Relaxed structures from a DFT study of Zr on Si's site at the 30° Shockley partial in Si (Fd-3m)

They can include metastable forms and reference structures, such as a clean host or a free molecule. Learned potentials proposed many of the starting structures, and made any amorphous part.

The defect in the dipole's cell (Si575Zr, charge +2), relaxed in r2SCAN:
576
Lattice="20.5541 -18.8822 0.9265 19.5229 18.8822 -0.7957 0 0 15.3992" pbc="T T T"
Si 11.991 9.028 -0.321
Si 27.571 9.819 -0.267
Si 16.499 5.888 -0.154
Si 25.388 6.667 -0.166
Si 25.364 9.017 -0.185
Si 14.227 9.817 -0.215
Si 14.247 12.189 -0.206
Si 16.552 3.53 -0.083
Si 23.232 3.526 -0.057
Si 23.176 5.88 -0.12
Si 18.724 6.666 -0.124
Si 18.704 9.025 -0.147
Si 20.928 9.804 -0.141
Si 20.937 12.163 -0.119
Si 23.157 12.948 -0.143
Si 16.491 12.958 -0.136
Si 16.546 15.32 -0.07
Si 23.194 15.305 -0.078
Si 21.022 2.739 -0.039
Si 18.79 16.107 -0.04
Si 12.379 -0.411 0.139
Si 18.918 -0.398 0.085
Si 14.552 0.388 0.069
Si 21.126 0.384 0.069
Si 12.422 -2.779 0.264
Si 25.746 -2.763 0.274
Si 28.084 -6.676 0.412
Si 10.289 -6.036 0.432
Si 10.283 -3.727 0.431
Si 8.048 -6.729 0.547
Si 30.321 -5.86 0.516
Si 30.324 -3.478 0.472
Si 5.877 -2.771 0.659
Si 32.588 -2.708 0.804
Si 5.958 -0.391 0.831
Si 3.794 0.411 0.92
Si 39.527 -0.405 1.034
Si 37.323 0.396 1.066
Si 32.789 -0.355 1.209
Si 4.068 2.763 1.155
Si 6.335 3.528 1.237
Si 6.38 5.892 1.318
Si 33.115 3.611 1.427
Si 33.136 5.949 1.484
Si 8.628 6.643 1.519
Si 10.877 9.83 1.582
Si 9.186 -0.624 1.709
Si 10.951 2.694 1.678
Si 30.906 2.889 1.696
Si 13.136 5.879 1.679
Si 28.684 6.762 1.652
Si 15.355 9.031 1.723
Si 28.68 9.089 1.653
Si 24.253 9.798 1.749
Si 13.176 3.515 1.763
Si 26.545 3.546 1.816
Si 19.842 5.882 1.811
Si 26.501 5.902 1.757
Si 15.367 6.667 1.754
Si 22.061 6.662 1.804
Si 22.037 9.017 1.783
Si 17.587 9.808 1.773
Si 24.252 12.149 1.767
Si 17.604 12.17 1.792
Si 19.833 12.951 1.812
Si 17.68 2.745 1.866
Si 24.347 2.744 1.875
Si 19.899 3.525 1.875
Si 19.887 15.31 1.879
Si 22.112 16.105 1.865
Si 15.597 -0.399 2.043
Si 22.249 -0.405 2.003
Si 28.813 -0.39 1.996
Si 11.246 0.368 2.036
Si 17.804 0.391 2.007
Si 24.443 0.388 1.985
Si 17.962 -16.122 2.086
Si 20.187 -15.325 2.068
Si 20.174 -3.539 2.12
Si 15.727 -2.753 2.13
Si 22.391 -2.759 2.131
Si 20.243 -12.966 2.151
Si 15.825 -12.159 2.203
Si 22.472 -12.183 2.167
Si 15.824 -9.809 2.232
Si 22.488 -9.823 2.2
Si 18.04 -9.029 2.195
Si 24.72 -9.047 2.247
Si 18.015 -6.675 2.183
Si 24.707 -6.684 2.229
Si 13.572 -5.902 2.244
Si 20.232 -5.895 2.175
Si 13.527 -3.549 2.192
Si 26.898 -3.537 2.235
Si 26.938 -5.9 2.309
Si 9.169 -2.883 2.321
Si 29.122 -2.718 2.32
Si 30.876 0.617 2.262
Si 29.201 -9.859 2.405
Si 11.389 -9.058 2.354
Si 11.375 -6.721 2.371
Si 31.451 -6.673 2.467
Si 6.941 -5.956 2.491
Si 6.959 -3.617 2.536
Si 33.696 -5.907 2.643
Si 33.741 -3.541 2.707
Si 7.255 0.366 2.687
Si 36.009 -2.775 2.792
Si 2.725 -0.408 2.831
Si 0.535 0.398 2.871
Si 36.284 -0.419 2.997
Si 34.114 0.384 3.057
Si 7.479 2.705 3.146
Si 34.202 2.76 3.296
Si 32.031 6.718 3.428
Si 9.749 3.431 3.534
Si 9.754 5.821 3.477
Si 11.994 9.023 3.532
Si 29.795 3.724 3.585
Si 29.789 6.033 3.564
Si 11.989 6.644 3.579
Si 14.232 9.805 3.638
Si 27.572 9.835 3.598
Si 14.32 2.737 3.73
Si 27.658 2.766 3.738
Si 16.494 5.887 3.698
Si 23.178 5.885 3.732
Si 18.721 6.665 3.728
Si 25.388 6.678 3.685
Si 18.704 9.025 3.704
Si 25.365 9.029 3.669
Si 20.929 9.806 3.711
Si 14.256 12.172 3.65
Si 20.942 12.166 3.731
Si 16.496 12.948 3.72
Si 23.165 12.949 3.707
Si 21.024 2.742 3.813
Si 16.546 3.527 3.771
Si 23.232 3.531 3.794
Si 16.555 15.308 3.79
Si 23.213 15.309 3.768
Si 18.793 16.102 3.816
Si 18.944 -0.397 3.931
Si 25.52 -0.405 3.94
Si 21.145 0.387 3.919
Si 27.693 0.398 3.887
Si 21.283 -16.118 3.985
Si 16.885 -15.318 4.033
Si 23.521 -15.323 4.011
Si 19.055 -2.752 4.034
Si 12.227 -0.426 4.046
Si 14.442 0.387 3.951
Si 16.922 -12.96 4.11
Si 23.581 -12.964 4.094
Si 19.14 -12.176 4.083
Si 19.149 -9.817 4.116
Si 21.372 -9.037 4.121
Si 21.351 -6.679 4.108
Si 16.903 -5.894 4.109
Si 23.577 -5.903 4.138
Si 16.846 -3.54 4.056
Si 23.523 -3.546 4.076
Si 12.415 -2.772 4.122
Si 25.743 -2.753 4.121
Si 25.822 -12.19 4.16
Si 12.51 -9.832 4.248
Si 25.846 -9.823 4.185
Si 14.716 -9.029 4.166
Si 14.693 -6.679 4.157
Si 28.086 -9.045 4.302
Si 28.093 -6.666 4.256
Si 10.244 -5.909 4.292
Si 10.223 -3.549 4.296
Si 30.345 -3.461 4.296
Si 8.039 -6.707 4.41
Si 30.331 -5.848 4.352
Si 5.917 -2.794 4.503
Si 32.634 -2.744 4.631
Si 6.132 -0.431 4.623
Si 3.922 0.391 4.728
Si 30.941 0.611 4.732
Si 39.527 -0.412 4.914
Si 33.004 -0.412 4.957
Si 37.346 0.395 4.958
Si 4.086 2.753 4.995
Si 6.348 3.518 5.07
Si 33.143 3.609 5.246
Si 6.388 5.886 5.159
Si 33.146 5.947 5.325
Si 30.943 2.862 5.405
Si 8.633 6.643 5.363
Si 10.876 9.837 5.429
Si 10.923 2.681 5.544
Si 13.127 5.868 5.534
Si 28.693 6.739 5.515
Si 28.685 9.072 5.509
Si 13.159 3.5 5.618
Si 26.501 5.901 5.606
Si 15.36 6.661 5.608
Si 15.353 9.026 5.579
Si 22.035 9.017 5.636
Si 17.586 9.804 5.626
Si 24.251 9.797 5.604
Si 24.246 12.147 5.626
Si 17.607 12.166 5.647
Si 28.998 -0.361 5.724
Si 17.686 2.747 5.716
Si 24.346 2.743 5.726
Si 19.905 3.527 5.728
Si 26.544 3.547 5.656
Si 19.844 5.883 5.663
Si 22.062 6.663 5.657
Si 19.836 12.95 5.663
Si 19.893 15.31 5.731
Si 22.121 16.107 5.71
Si 17.827 0.393 5.837
Si 17.97 -16.12 5.939
Si 20.191 -15.319 5.921
Si 15.63 -0.399 5.853
Si 22.242 -0.405 5.869
Si 24.437 0.388 5.853
Si 20.244 -12.961 6.001
Si 15.832 -12.157 6.048
Si 22.472 -12.175 6.018
Si 22.492 -9.815 6.049
Si 18.042 -9.028 6.046
Si 18.015 -6.674 6.036
Si 20.232 -5.894 6.027
Si 13.532 -3.555 6.041
Si 20.174 -3.538 5.971
Si 15.731 -2.755 5.973
Si 22.391 -2.758 5.981
Si 11.091 0.35 5.986
Si 15.827 -9.807 6.081
Si 24.725 -9.037 6.098
Si 24.718 -6.673 6.076
Si 13.576 -5.908 6.086
Si 26.922 -3.516 6.073
Si 29.158 -2.695 6.146
Si 11.389 -9.064 6.176
Si 11.378 -6.727 6.171
Si 26.953 -5.884 6.152
Si 29.204 -9.858 6.251
Si 31.448 -6.663 6.315
Si 9.142 -2.871 6.301
Si 6.932 -5.954 6.358
Si 6.94 -3.617 6.422
Si 33.699 -5.919 6.495
Si 33.751 -3.558 6.56
Si 36.01 -2.777 6.646
Si 2.782 -0.406 6.642
Si 7.09 0.396 6.64
Si 0.587 0.397 6.703
Si 36.247 -0.416 6.863
Si 34.072 0.406 6.901
Si 9.141 -0.619 6.954
Si 7.449 2.724 7.016
Si 34.19 2.766 7.139
Si 9.746 5.829 7.331
Si 32.037 6.719 7.269
Si 9.733 3.441 7.391
Si 29.848 3.581 7.392
Si 29.83 5.93 7.391
Si 11.984 6.648 7.429
Si 11.991 9.028 7.381
Si 27.571 9.818 7.447
Si 16.497 5.89 7.549
Si 25.391 6.664 7.54
Si 25.364 9.016 7.521
Si 14.229 9.811 7.493
Si 14.252 12.18 7.512
Si 14.33 2.736 7.577
Si 27.672 2.765 7.571
Si 16.55 3.532 7.619
Si 23.242 3.525 7.65
Si 23.178 5.88 7.586
Si 18.723 6.667 7.579
Si 18.703 9.026 7.558
Si 20.927 9.806 7.563
Si 20.935 12.165 7.586
Si 23.154 12.949 7.561
Si 16.495 12.952 7.572
Si 16.555 15.313 7.647
Si 23.192 15.307 7.626
Si 25.633 -0.4 7.746
Si 27.842 0.419 7.652
Si 21.029 2.739 7.667
Si 18.797 16.106 7.667
Si 21.294 -16.118 7.831
Si 12.376 -0.411 7.841
Si 18.921 -0.398 7.792
Si 14.549 0.389 7.772
Si 21.13 0.384 7.78
Si 16.881 -15.32 7.883
Si 23.532 -15.326 7.852
Si 23.587 -12.965 7.938
Si 19.14 -12.176 7.934
Si 16.841 -3.537 7.907
Si 23.535 -3.539 7.92
Si 19.051 -2.753 7.885
Si 16.921 -12.962 7.958
Si 25.828 -12.195 8.004
Si 19.151 -9.817 7.966
Si 25.849 -9.826 8.031
Si 14.712 -9.033 8.015
Si 21.375 -9.035 7.971
Si 14.684 -6.682 8.009
Si 21.358 -6.676 7.956
Si 16.896 -5.893 7.959
Si 23.585 -5.898 7.985
Si 12.421 -2.778 7.965
Si 25.762 -2.751 7.96
Si 12.498 -9.817 8.095
Si 28.087 -9.045 8.149
Si 28.093 -6.665 8.104
Si 10.287 -6.034 8.134
Si 10.281 -3.725 8.132
Si 30.34 -3.448 8.144
Si 30.328 -5.841 8.204
Si 8.048 -6.729 8.257
Si 5.874 -2.769 8.364
Si 32.631 -2.767 8.48
Si 5.953 -0.389 8.538
Si 3.786 0.411 8.629
Si 33.018 -0.446 8.792
Si 39.557 -0.409 8.751
Si 37.365 0.393 8.801
Si 4.066 2.764 8.857
Si 6.333 3.529 8.937
Si 6.379 5.893 9.017
Si 33.149 3.593 9.108
Si 33.147 5.936 9.167
Si 8.627 6.646 9.218
Si 30.95 2.833 9.306
Si 28.716 6.702 9.333
Si 28.695 9.047 9.347
Si 10.874 9.84 9.279
Si 9.184 -0.622 9.41
Si 31.028 0.518 9.366
Si 10.95 2.694 9.378
Si 13.134 5.88 9.38
Si 15.353 9.032 9.432
Si 13.173 3.516 9.463
Si 26.581 3.53 9.512
Si 19.843 5.881 9.513
Si 26.518 5.887 9.457
Si 15.365 6.669 9.458
Si 22.061 6.662 9.506
Si 22.037 9.017 9.485
Si 17.585 9.81 9.478
Si 24.253 9.797 9.451
Si 24.252 12.148 9.469
Si 17.601 12.172 9.502
Si 19.83 12.953 9.517
Si 28.891 -0.402 9.617
Si 17.681 2.744 9.567
Si 24.374 2.738 9.579
Si 19.9 3.525 9.576
Si 19.883 15.312 9.59
Si 22.108 16.107 9.571
Si 15.596 -0.4 9.744
Si 22.289 -0.404 9.699
Si 11.244 0.369 9.737
Si 17.803 0.39 9.71
Si 24.506 0.383 9.667
Si 17.97 -16.12 9.788
Si 20.193 -15.323 9.768
Si 20.247 -12.964 9.85
Si 20.181 -3.537 9.817
Si 15.726 -2.755 9.83
Si 22.401 -2.759 9.826
Si 15.832 -12.162 9.898
Si 22.475 -12.181 9.865
Si 15.826 -9.811 9.929
Si 22.492 -9.82 9.898
Si 18.042 -9.029 9.893
Si 24.724 -9.044 9.945
Si 18.018 -6.674 9.881
Si 24.713 -6.681 9.924
Si 13.572 -5.906 9.942
Si 20.236 -5.894 9.873
Si 13.526 -3.552 9.891
Si 26.91 -3.534 9.921
Si 11.392 -9.065 10.048
Si 26.946 -5.899 10.003
Si 9.168 -2.881 10.023
Si 29.143 -2.729 10.018
Si 29.201 -9.855 10.103
Si 11.375 -6.727 10.069
Si 31.445 -6.66 10.167
Si 6.94 -5.955 10.196
Si 6.959 -3.616 10.239
Si 33.691 -5.898 10.354
Si 33.728 -3.53 10.438
Si 7.255 0.369 10.389
Si 35.998 -2.765 10.497
Si 2.717 -0.406 10.547
Si 0.524 0.397 10.598
Si 36.261 -0.407 10.708
Si 34.064 0.364 10.794
Si 7.478 2.707 10.846
Si 34.198 2.746 10.998
Si 32.057 6.707 11.121
Si 9.748 3.433 11.234
Si 9.753 5.824 11.176
Si 11.99 9.029 11.231
Si 29.862 3.662 11.301
Si 29.826 5.989 11.261
Si 11.987 6.649 11.278
Si 14.226 9.817 11.344
Si 27.582 9.813 11.287
Si 14.318 2.736 11.428
Si 16.493 5.885 11.398
Si 23.185 5.88 11.429
Si 18.72 6.665 11.428
Si 25.398 6.669 11.382
Si 18.703 9.025 11.405
Si 25.37 9.021 11.365
Si 20.928 9.806 11.411
Si 14.243 12.188 11.364
Si 20.942 12.166 11.432
Si 16.484 12.96 11.425
Si 23.164 12.95 11.407
Si 21.031 2.74 11.509
Si 27.68 2.746 11.459
Si 16.544 3.525 11.47
Si 23.243 3.524 11.49
Si 16.535 15.323 11.501
Si 23.214 15.31 11.469
Si 18.777 16.106 11.522
Si 18.956 -0.398 11.624
Si 25.55 -0.44 11.646
Si 21.163 0.385 11.609
Si 27.731 0.361 11.608
Si 21.277 -16.118 11.691
Si 16.878 -15.319 11.733
Si 23.518 -15.324 11.714
Si 19.058 -2.753 11.731
Si 12.226 -0.428 11.745
Si 14.439 0.385 11.65
Si 16.923 -12.96 11.81
Si 23.578 -12.965 11.795
Si 19.141 -12.176 11.781
Si 19.15 -9.816 11.815
Si 21.373 -9.038 11.819
Si 21.353 -6.679 11.806
Si 16.905 -5.895 11.807
Si 23.58 -5.908 11.836
Si 16.849 -3.541 11.754
Si 23.526 -3.55 11.774
Si 12.415 -2.774 11.821
Si 25.759 -2.785 11.825
Si 25.819 -12.192 11.86
Si 12.51 -9.839 11.942
Si 25.843 -9.826 11.884
Si 14.718 -9.034 11.864
Si 14.693 -6.682 11.855
Zr 30.33 0.955 11.863
Si 28.082 -9.048 12.001
Si 28.086 -6.671 11.957
Si 10.245 -5.915 11.989
Si 10.224 -3.554 11.994
Si 30.335 -3.461 12.018
Si 8.045 -6.723 12.104
Si 30.318 -5.847 12.054
Si 5.917 -2.791 12.203
Si 32.586 -2.654 12.323
Si 6.133 -0.429 12.325
Si 3.924 0.392 12.433
Si 39.476 -0.407 12.636
Si 32.681 -0.27 12.583
Si 37.275 0.395 12.695
Si 4.086 2.755 12.697
Si 6.347 3.519 12.771
Si 33.176 3.665 12.95
Si 6.387 5.887 12.859
Si 33.173 5.986 13.032
Si 8.632 6.644 13.063
Si 10.873 9.84 13.129
Si 10.923 2.681 13.243
Si 13.126 5.869 13.232
Si 28.707 6.705 13.217
Si 28.693 9.048 13.198
Si 31.011 2.963 13.305
Si 13.159 3.501 13.316
Si 26.507 5.891 13.304
Si 15.359 6.661 13.306
Si 15.351 9.026 13.277
Si 22.037 9.016 13.332
Si 17.584 9.806 13.324
Si 24.253 9.795 13.298
Si 24.249 12.145 13.321
Si 17.604 12.169 13.343
Si 17.686 2.744 13.411
Si 24.353 2.74 13.425
Si 19.903 3.525 13.421
Si 26.554 3.536 13.374
Si 19.845 5.881 13.358
Si 22.063 6.661 13.35
Si 19.834 12.952 13.361
Si 19.891 15.311 13.428
Si 22.118 16.107 13.409
Si 15.632 -0.401 13.548
Si 17.829 0.39 13.529
Si 17.949 -16.121 13.648
Si 20.176 -15.323 13.625
Si 22.256 -0.407 13.559
Si 24.458 0.386 13.559
Si 20.236 -12.965 13.703
Si 22.465 -12.182 13.719
Si 15.852 -12.131 13.749
Si 22.484 -9.823 13.749
Si 18.051 -9.018 13.745
Si 18.02 -6.666 13.735
Si 20.237 -5.891 13.726
Si 13.533 -3.557 13.739
Si 20.178 -3.536 13.67
Si 15.731 -2.756 13.671
Si 22.396 -2.76 13.68
Si 29.063 -0.412 13.684
Si 11.093 0.35 13.684
Si 15.837 -9.788 13.782
Si 24.716 -9.05 13.798
Si 24.704 -6.69 13.778
Si 13.577 -5.911 13.784
Si 26.901 -3.553 13.792
Si 11.392 -9.072 13.873
Si 11.379 -6.733 13.869
Si 26.935 -5.912 13.858
Si 29.127 -2.754 13.89
Si 29.201 -9.856 13.952
Si 31.439 -6.659 14.016
Si 6.935 -5.957 14.048
Si 9.144 -2.873 13.999
Si 6.943 -3.62 14.117
Si 33.675 -5.872 14.195
Si 33.701 -3.493 14.258
Si 35.968 -2.751 14.349
Si 2.775 -0.406 14.339
Si 7.096 0.397 14.337
Si 0.576 0.397 14.4
Si 36.071 -0.381 14.578
Si 33.827 0.425 14.602
Si 9.145 -0.621 14.652
Si 7.452 2.725 14.715
Si 34.15 2.77 14.861
Si 9.747 5.829 15.03
Si 32.033 6.725 14.979
Si 9.735 3.442 15.09
Si 29.812 5.971 15.143
Si 11.985 6.648 15.128
Si 29.817 3.64 15.182
Si 14.331 2.736 15.274
Si 27.659 2.755 15.298
Si 27.762 0.398 15.43
Si 21.289 -16.118 15.531
Si 25.577 -0.412 15.491
Si 16.853 -15.325 15.59
Si 23.528 -15.327 15.552
Si 23.583 -12.967 15.638
Si 19.133 -12.18 15.637
Si 16.841 -3.536 15.606
Si 23.523 -3.547 15.626
Si 19.051 -2.753 15.583
Si 16.912 -12.963 15.663
Si 25.825 -12.199 15.705
Si 19.147 -9.82 15.667
Si 25.844 -9.831 15.733
Si 14.712 -9.029 15.717
Si 21.371 -9.04 15.672
Si 14.684 -6.679 15.71
Si 21.352 -6.681 15.658
Si 16.897 -5.891 15.659
Si 23.577 -5.905 15.688
Si 12.497 -9.813 15.799
Si 28.082 -9.053 15.852
